YIrSi3 (I4mm, no. 107) by r2SCAN → electronic density of states near the Fermi level (within about 0.2 eV) 0.258 states/eV per atom
Ti2Mo2Ru (I4/mmm), +1.2% uniaxial strain along [100] by r2SCAN → electronic density of states near the Fermi level (within about 0.2 eV) 0.480 states/eV per atom, strain energy per atom 2.191 meV atom⁻¹, uniaxial stress σ (positive in tension) 4.346 GPa
V3Ni (Pm-3n), -1% uniaxial strain along [111] by SG4 → electronic density of states near the Fermi level (within about 0.2 eV) 1.473 states/eV per atom, strain energy per atom 0.905 meV atom⁻¹, uniaxial stress σ (positive in tension) -2.259 GPa
L12 FePd3 (Pm-3m, no. 221) by HSE06 → electronic density of states near the Fermi level (within about 0.2 eV) 0.328 states/eV per atom, spin polarization around the Fermi energy -51.91 %, maximum local spin moment 3.851 Bohr magnetons; vs observed: ordered moment = 2.73 μB (Cu3Au type, for Fe, 300 K, neutron diffraction and magnetization)
Ce2Pt4ZnSn3 (P-4m2) by r2SCAN → electronic density of states near the Fermi level (within about 0.2 eV) 0.597 states/eV per atom, spin polarization around the Fermi energy 12.14 %, maximum local spin moment 0.953 Bohr magnetons
TaPt6Sn (P4/mmm, no. 123) by r2SCAN → electronic density of states near the Fermi level (within about 0.2 eV) 0.482 states/eV per atom
Ga2B2As3Sb (P3m1, no. 156) by AM05 → electronic density of states near the Fermi level (within about 0.2 eV) 0.188 states/eV per atom
TaW5Cr (Fmm2, no. 42) by r2SCAN → electronic density of states near the Fermi level (within about 0.2 eV) 0.441 states/eV per atom